DFT results

* amorphous InGaZnO4 of low density (5.24 g/cm³), In atom (neighbours O at 2.10, 2.12, 2.13, 2.13 and 2.20 Å; nearest metal Ga at 2.91 Å; 2.89 Å from the defect) at interstitial H (charge +1; as a hydroxyl; nearest metals In at 2.6 Å, In at 2.6 Å, In at 2.9 Å, Ga at 3.1 Å and In at 3.1 Å): LAK ΔSCF on r²SCAN geometries (remark: not checked against measurements; a learned potential made the glass; without the cell's charged background, about 0.2 eV higher per unit of positive charge) core-level In 3d binding-energy shift (relative to its element's mean in the defect-free film) 0.31 eV
* amorphous oxide with a metal composition of In:Ga:Zn = 10:1:1, In atom (with a share of the trapped electrons; neighbours O at 2.14, 2.14, 2.15 and 2.16 Å; nearest metal In at 3.13 Å; 1.84 Å from the defect) at an O vacancy (charge 0; the missing O was bonded to 3 In; nearest metals In at 1.8 Å, In at 2.3 Å, In at 2.3 Å, In at 3.1 Å and In at 3.6 Å): HSE06 ΔSCF on r²SCAN geometries (remark: not checked against measurements; a learned potential made the glass; it may ionize in a larger cell) core-level In 3d binding-energy shift (relative to its element's mean in the defect-free film) -0.85 eV
* amorphous In2O3 (a-In2O3), In atom (with a share of the trapped electrons; neighbours O at 2.07, 2.13, 2.14 and 2.40 Å; nearest metal In at 2.85 Å; 2.9 Å from the defect) at interstitial H (charge -1; as a hydroxyl; nearest metals In at 2.7 Å, In at 2.8 Å, In at 2.9 Å, In at 3.0 Å and In at 3.1 Å): r²SCAN ΔSCF (remark: not checked against measurements; a learned potential made the glass; it may ionize in a larger cell; metals trap two of the electrons, and in HSE06 such forms are almost never as stable as charge +1; without the cell's charged background, about 0.2 eV higher per unit of positive charge) core-level In 3d binding-energy shift (relative to its element's mean in the defect-free film) -0.27 eV
* amorphous In-Ga-Zn oxide (In:Ga:Zn = 5:1:6), metal with a share of the trapped electrons at an O vacancy (charge 0): HSE06 ΔSCF on r²SCAN geometries (remark: not checked against measurements; a learned potential made the glass; some sites may ionize in a larger cell; some sites include a lasting rearrangement of the glass) core-level In 3d binding-energy shift (relative to its element's mean in the defect-free film, highest of 15 sites where that is In) 0.17 eV, scatter (1σ) of the core-level In 3d binding-energy shift (over 15 sites where that is In) 0.31 eV, core-level In 3d binding-energy shift (relative to its element's mean in the defect-free film, mean over the 8 sites where it's bonded to 3 O) -0.30 eV, core-level In 3d binding-energy shift (relative to its element's mean in the defect-free film, mean over the 6 sites where it's bonded to 4 O) -0.40 eV
* amorphous oxide with a metal composition of In:Ga:Zn = 2:1:2, In atom (neighbours O at 2.11, 2.18, 2.18, 2.39, 2.40 and 2.44 Å; nearest metal Zn at 3.06 Å; 2.57 Å from the defect) at an O vacancy (charge +2; the missing O was bonded to 2 In, 1 Ga and 1 Zn; nearest metals Ga at 2.1 Å, Zn at 2.4 Å, In at 2.4 Å, In at 2.6 Å and Ga at 3.2 Å): LAK ΔSCF on r²SCAN geometries (remark: not checked against measurements; a learned potential made the glass; without the cell's charged background, about 0.2 eV higher per unit of positive charge) core-level In 3d binding-energy shift (relative to its element's mean in the defect-free film) 0.84 eV
* amorphous oxide with a metal composition of In:Ga:Zn = 3:1:2, In atom (neighbours O at 2.13, 2.22, 2.24, 2.27 and 2.48 Å; H at 1.74 Å; nearest metal Zn at 3.16 Å; 1.74 Å from the defect) at interstitial H (charge -1; as H on metal; nearest metals In at 1.7 Å, In at 3.1 Å, In at 3.3 Å, Ga at 3.6 Å and Zn at 3.7 Å): LAK ΔSCF on r²SCAN geometries (remark: not checked against measurements; a learned potential made the glass; usually not the lowest form at this charge; without the cell's charged background, about 0.2 eV higher per unit of positive charge) core-level In 3d binding-energy shift (relative to its element's mean in the defect-free film) -0.21 eV
* amorphous oxide with a metal composition of In:Ga:Zn = 1:1:2, In atom (with a share of the trapped electrons; neighbours O at 2.19, 2.19, 2.19 and 2.37 Å; nearest metal In at 2.86 Å; 2.92 Å from the defect) at an O vacancy holding one H (charge -1; as H on metal; the missing O was bonded to 1 In and 2 Zn; nearest metals Zn at 1.9 Å, Zn at 2.3 Å, Zn at 2.9 Å, In at 2.9 Å and Zn at 3.3 Å): HSE06 ΔSCF on r²SCAN geometries (remark: not checked against measurements; a learned potential made the glass; it may ionize in a larger cell; metals trap two of the electrons, and in HSE06 such forms are almost never as stable as charge +1; includes a lasting rearrangement of the glass; without the cell's charged background, about 0.2 eV higher per unit of positive charge) core-level In 3d binding-energy shift (relative to its element's mean in the defect-free film) -0.63 eV
* SiO2 on InGaZnO4 (both amorphous, model 2), In atom (bonded to 5 O at 2.04 to 2.47 Å and 1 F at 2.19 Å; bonded to the added F; at the interface) at an O vacancy with added 2 F (charge 0; 2.0 Å into the amorphous InGaZnO4 from the interface) in a stack: r²SCAN ΔSCF on HSE06 geometries (remark: atoms' shifts narrowly missed their lab check; one small model of the interface) core-level In 3d binding-energy shift (relative to the mean line inside the amorphous InGaZnO4 without the defect) 0.33 eV
* m-HfO2, complex formed by fluorine replacing oxygen and indium replacing hafnium (F_O–In_Hf), charge 0, on the O site with 3 Hf at 2.04 to 2.14 Å, atom: In with 6 O at 2.10 to 2.33 Å and 1 F at 2.37 Å, part of the defect: HSE06 ΔSCF on r²SCAN geometries (remark: such values missed their lab check, which had only other elements) core-level In 3d binding-energy shift (relative to In on Hf's site at charge -1) 0.47 eV
* amorphous In-Ga-Zn oxide (In:Ga:Zn = 4:1:1), In atom (neighbours O at 2.10, 2.12, 2.17, 2.18, 2.18 and 2.35 Å; nearest metal In at 3.03 Å), defect-free, quenched sample 3: HSE06 ΔSCF on r²SCAN geometries (remark: not checked against measurements; a learned potential made the glass) core-level In 3d binding-energy shift (relative to its element's mean in the defect-free film) -0.11 eV
* amorphous oxide with a metal composition of In:Ga:Zn = 3:2:1, In atom (with a share of the trapped electrons; neighbours O at 2.16, 2.28, 2.31 and 2.38 Å; nearest metal In at 2.89 Å; 5.52 Å from the defect) at interstitial H (charge -1; as a hydroxyl; nearest metals Ga at 2.3 Å, Zn at 2.5 Å, Ga at 2.6 Å, In at 2.8 Å and In at 2.8 Å): r²SCAN ΔSCF (remark: not checked against measurements; a learned potential made the glass; metals trap two of the electrons, and in HSE06 such forms are almost never as stable as charge +1; includes a lasting rearrangement of the glass; without the cell's charged background, about 0.2 eV higher per unit of positive charge) core-level In 3d binding-energy shift (relative to its element's mean in the defect-free film) -0.02 eV
* Al2O3/In0.5Ga0.5As(001) stack (As-terminated substrate), In atom (bonded to 3 As at 2.55 to 2.56 Å; 4.2 Å from the defect's centre; 5.7 Å into the In0.5Ga0.5As from the interface) at O on As's site with added H (charge +2; 3.0 Å into the In0.5Ga0.5As from the interface) in a stack: PBEsol ΔSCF on HSE06 geometries (remark: atoms' shifts narrowly missed their lab check; one small model of the interface; the alloy is an ordered stand-in) core-level In 3d binding-energy shift (relative to the mean line inside the In0.5Ga0.5As without the defect) 0.69 eV, initial-state part of the In 3d shift (relative to the mean line inside the In0.5Ga0.5As without the defect) 0.75 eV, final-state (screening) part of the In 3d shift (relative to the mean line inside the In0.5Ga0.5As without the defect) -0.06 eV
* amorphous indium zinc oxide with an atomic In:Zn ratio of 1:2, In atom (neighbours O at 2.08, 2.13, 2.14, 2.20 and 2.24 Å; nearest metal Zn at 2.88 Å), quenched structure 2, no defects: HSE06 ΔSCF on r²SCAN geometries (remark: not checked against measurements; a learned potential made the glass) core-level In 3d binding-energy shift (relative to its element's mean in the defect-free film) 0.13 eV
* amorphous In-Zn oxide (In:Zn = 1:3), In atom (with a share of the trapped electrons; neighbours O at 2.05, 2.12, 2.14 and 2.41 Å; nearest metal Zn at 2.90 Å; 1.98 Å from the defect) at an O vacancy (charge 0; the missing O was bonded to 1 In and 3 Zn; nearest metals Zn at 1.7 Å, Zn at 1.8 Å, In at 2.0 Å, Zn at 2.4 Å and In at 3.3 Å): LAK ΔSCF on r²SCAN geometries (remark: not checked against measurements; a learned potential made the glass) core-level In 3d binding-energy shift (relative to its element's mean in the defect-free film) -0.08 eV
* amorphous In-Ga oxide (In:Ga = 1:1), In atom (neighbours O at 2.00, 2.04, 2.23 and 2.39 Å; H at 1.81 Å; nearest metal Ga at 3.26 Å; 1.63 Å from the defect) at an O vacancy holding one H (charge -1; as H on metal; the missing O was bonded to 3 In; nearest metals In at 1.6 Å, In at 2.1 Å, Ga at 3.1 Å, In at 3.5 Å and In at 3.6 Å): LAK ΔSCF on r²SCAN geometries (remark: not checked against measurements; a learned potential made the glass; it may ionize in a larger cell; metals trap two of the electrons, and in HSE06 such forms are almost never as stable as charge +1; without the cell's charged background, about 0.2 eV higher per unit of positive charge) core-level In 3d binding-energy shift (relative to its element's mean in the defect-free film) -0.01 eV
* amorphous indium gallium oxide with an atomic In:Ga ratio of 3:1, In atom (neighbours O at 2.16, 2.19, 2.20, 2.21 and 2.25 Å; H at 1.81 Å; nearest metal In at 3.24 Å; 1.81 Å from the defect) at interstitial H (charge -1; as H on metal; nearest metals In at 1.8 Å, In at 2.1 Å, In at 3.1 Å, In at 3.5 Å and In at 3.7 Å): LAK ΔSCF on r²SCAN geometries (remark: not checked against measurements; a learned potential made the glass; usually not the lowest form at this charge; without the cell's charged background, about 0.2 eV higher per unit of positive charge) core-level In 3d binding-energy shift (relative to its element's mean in the defect-free film) -0.61 eV